DFT results

Formula & Symmetry & Functional & Minimum optical phonon frequency ω$_{min}$ at the Γ point (imaginary modes negative) [cm^-1] \\
\hline
Nb3Ir & Pm-3n & PET-MAD-S 1.6 (machine-learned potential) & 89.41 \\